formula; space group; case; functional; remark; result
S3Te5Zr4; Cm; -; rev-vdW-DF2; doubtful: the average over energy may be far from the value at the Fermi level itself, and can even change the other way; DOS near EF (about ±0.4 eV) 0.260 states/eV per atom
Mg4Mo3N8W; Imm2; -3% biaxial strain parallel to (001); MGGAC; -; electron effective mass m* 0.58 m₀